Computed values

compound; case; theory; remark; total electron-impact ionization cross section at 70 eV [Å²]; total electron-impact ionization cross section at 100 eV [Å²]; total electron-impact ionization cross section at 200 eV [Å²]; total electron-impact ionization cross section at 500 eV [Å²]; total electron-impact ionization cross section at 1000 eV [Å²]
gaseous In(OAc)2; name: bis(acetato)indium; binary-encounter-Bethe (BEB) theory on G0W0 levels//ωB97X-D3(BJ); not checked against measurements; 19.5; 19.8; 16.7; 10.4; 6.46
gaseous TeH(OEt); name: ethoxohydridotellurium; binary-encounter-Bethe (BEB) theory on G0W0 levels//ωB97X-D3(BJ); not checked against measurements; 13.3; 12.7; 9.86; 5.69; 3.42
gaseous MoO(OH); name: hydroxooxomolybdenum; binary-encounter-Bethe (BEB) theory on G0W0 levels//ωB97X-D3(BJ); not checked against measurements; 8.97; 8.94; 7.43; 4.54; 2.80
gaseous LaH(OiPr)2; name: hydridodiisopropoxolanthanum; binary-encounter-Bethe (BEB) theory on Hartree-Fock orbitals with an ωB97M-V threshold; not checked against measurements; 24.7; 24.2; 19.4; 11.5; 6.96
gaseous S(OEt)2; name: diethoxosulfur; binary-encounter-Bethe (BEB) theory on G0W0 levels//ωB97X-D3(BJ); not checked against measurements; 18.6; 18.3; 14.7; 8.70; 5.29
gaseous GeMe3(NC4H8); name: trimethyl(pyrrolidino)germane; binary-encounter-Bethe (BEB) theory on G0W0 levels//ωB97X-D3(BJ); not checked against measurements; 27.2; 26.2; 20.4; 11.8; 7.08
gaseous SiF(OH)2; name: fluorodihydroxosilicon; binary-encounter-Bethe (BEB) theory on G0W0 levels//ωB97X-D3(BJ); not checked against measurements; 7.51; 7.70; 6.61; 4.14; 2.58
gaseous Y(iPr)Cl2; name: dichloro(isopropyl)yttrium; binary-encounter-Bethe (BEB) theory on G0W0 levels//ωB97X-D3(BJ); not checked against measurements; 20.7; 19.8; 15.3; 8.77; 5.27
gaseous Zn(O2CH); name: (formato)zinc; binary-encounter-Bethe (BEB) theory on G0W0 levels//ωB97X-D3(BJ); not checked against measurements; 7.92; 8.15; 7.27; 4.86; 3.15
gaseous InH2(iPr); name: dihydrido(isopropyl)indium; binary-encounter-Bethe (BEB) theory on G0W0 levels//ωB97X-D3(BJ); not checked against measurements; 14.5; 14.0; 11.2; 6.63; 4.06
gaseous NS; name: nitrogen monosulfide; binary-encounter-Bethe (BEB) theory on G0W0 levels//ωB97X-D3(BJ); not checked against measurements; 5.00; 4.86; 3.84; 2.24; 1.35
gaseous SiMe(OH); name: hydroxo(methyl)silicon; binary-encounter-Bethe (BEB) theory on G0W0 levels//ωB97X-D3(BJ); not checked against measurements; 8.77; 8.43; 6.60; 3.84; 2.32